Simulation summary

compound & case & method & remark & result \\
\hline
α-cristobalite SiO2(101) with 4.9 single silanols per nm² & band of the O-H stretch of hydrogen-bonded OH bonded to Si (one mode per cell) at the reacting site after the step O-H* + Ir(EtCp)(cod) → O-Ir(cod)* + EtCpH (cod = 1,5-cyclooctadiene), 1.6 nm² cell & rev-vdW-DF2 & such values missed their lab check in r2SCAN+rVV10; the product may have lower forms & ω$_{harm}$ 3355 cm-1 \\
amorphous In-Zn oxide (In:Zn = 1:5) & Zn atom (bonded to 3 O and 1 H; to 4 O without the defect; 1.72 Å from the defect) at an O vacancy holding two H (charge +2; as one H on metal and a hydroxyl; the missing O was bonded to 4 Zn; nearest metals Zn at 1.7 Å, Zn at 2.0 Å, Zn at 2.2 Å, Zn at 2.6 Å and In at 3.1 Å) & r2SCAN & not checked against measurements; a learned potential made the glass; includes a lasting rearrangement of the glass; without the cell's charged background, about 0.2 eV higher per unit of positive charge; with the core hole its sign may differ & Zn 1s BE shift (initial state only) vs. mean Zn BE of the defect-free film 0.56 eV; initial-state chemical shift of the Zn 1s XPS binding energy from the same atom's defect-free value 0.67 eV \\
the reaction Ru(cymene)(chd)* → Ru(cyclo[CH2CHCHCHCHCH])(cymene)* + H* on Ru(10-11) & chd: 1,3-cyclohexadiene, cymene: p-cymene & harmonic transition-state theory on optB88-vdW//rev-vdW-DF2 & the same calculation in rev-vdW-DF2 missed its lab check on barriers; an adsorbate's ring lies on the surface, and has nearly left its metal; a lower path, on which other bonds change too, may exist & 300 °C reverse rate constant per site at unit coverages, log10(k/s⁻¹) -21.4 \\
amorphous In-Ga-O with In:Ga = 2:1 & O atom (bonded to 4 In; 3.86 Å from the defect) at an O vacancy (charge 0; the missing O was bonded to 2 In and 1 Ga; nearest metals In at 1.9 Å, In at 2.1 Å, Ga at 2.2 Å, In at 3.6 Å and In at 3.6 Å) & HSE06 on r2SCAN geometries & such values missed their lab check; a learned potential made the glass; it may ionize in a larger cell; the sign means little, as η is near 1 & oxygen-17 quadrupolar coupling C_Q -1.74 MHz \\